Calculated properties

Calculations on a (101̄0) slab of alpha-Ta₂C [P3̄m1] (slab thickness = 10.7 Å) with PBEsol yield a nearest-neighbor distance averaged over all atoms of 2.145 angstrom, a separation of the film's two opposite outermost atomic planes of 9.378 angstrom and a shortest interatomic distance of 2.091 angstrom.